Calculated properties

formula; symmetry; system; method; remark; result
chalcopyrite CdSnP2; I-42d; +3% biaxial strain in the (001) plane, other dimensions held; r2SCAN; -; "strain-induced change in total energy 18.54 meV/atom; mean in-plane stress σ∥ (positive = tensile) 3.762 GPa"
Ti6W5Al; Immm; +3% [100] uniaxial strain; EAM (force field); -; "strain-induced change in total energy 10.78 meV/atom; longitudinal stress in uniaxial tension (+) or compression (−) 6.901 GPa"
ferroelectric lithium metatantalate; R3c; +2% strain along [1-100], no Poisson relaxation; r2SCAN; -; "strain-induced change in total energy 2.777 meV/atom; longitudinal stress in uniaxial tension (+) or compression (−) 4.612 GPa"
Fe3Pd3Pt2Ni2; Pm; [100], [010] shear strain component = +1.8%; SevenNet-l3i5 (machine-learned potential); -; "strain-induced change in total energy 0.758 meV/atom; tangential stress 0.953 GPa"
Hf3Zr2CrN6; P2/m; +1% uniaxial strain along [100]; PET-OMat-S (machine-learned potential); -; "strain-induced change in total energy 0.947 meV/atom; longitudinal stress in uniaxial tension (+) or compression (−) 2.704 GPa"
C4F6; R-3m; +1% biaxial strain in the (0001) plane; PBEsol+D3(BJ); -; "strain-induced change in total energy 0.392 meV/atom; mean in-plane stress σ∥ (positive = tensile) 0.499 GPa"
ordered Hf0.125Zr0.875; Immm; biaxially strained by +2.4% in the (100) plane; PET-OMAD-S (machine-learned potential); -; "strain-induced change in total energy 13.01 meV/atom; mean in-plane stress σ∥ (positive = tensile) 3.781 GPa"
Bi2InS4I; C2/m; biaxially strained by +1.5% in the (001) plane; PET-MAD-S 1.6 (machine-learned potential); -; "strain-induced change in total energy 2.940 meV/atom; mean in-plane stress σ∥ (positive = tensile) 1.133 GPa"
Nb3Ru5Ni4; Pmmm; -3% biaxial strain in the (100) plane, other dimensions held; PET-MAD-S 1.6 (machine-learned potential); -; "strain-induced change in total energy 41.08 meV/atom; mean in-plane stress σ∥ (positive = tensile) -17.60 GPa"
RhSn2; Pnma; [001], [100] shear strain component = +1.8%; MACE-MPA-0 (machine-learned potential); -; "strain-induced change in total energy 0.702 meV/atom; tangential stress 0.606 GPa"
Fe8Co3Pt2Ni3; Amm2; biaxially strained by -0.8% in the (100) plane; PET-OMat-S (machine-learned potential); -; "strain-induced change in total energy 1.410 meV/atom; mean in-plane stress σ∥ (positive = tensile) -2.370 GPa"
TaAs; I41md; +3.6% shear strain between [110] and [001]; PET-OMAD-S (machine-learned potential); -; "strain-induced change in total energy 6.133 meV/atom; tangential stress 3.197 GPa"
Cd2ZnS2Te; P3m1; +1.5% [1-100] uniaxial strain; Stillinger-Weber (force field); -; "strain-induced change in total energy 1.599 meV/atom; longitudinal stress in uniaxial tension (+) or compression (−) 1.341 GPa"
PdO2F; C2221; -1.5% biaxial strain in the (010) plane; PET-OMAD-S (machine-learned potential); -; "strain-induced change in total energy 2.313 meV/atom; mean in-plane stress σ∥ (positive = tensile) -2.316 GPa"
Sn2Ge3Se5; Immm; -3% biaxial strain in the (001) plane; r2SCAN; -; "strain-induced change in total energy 17.87 meV/atom; mean in-plane stress σ∥ (positive = tensile) -3.930 GPa"
ilmenite-type calcium metastannate; -; biaxially strained by -4.5% in the (0001) plane; r2SCAN; doubtful: two programs disagree under PBEsol; strain-induced change in total energy 55.85 meV/atom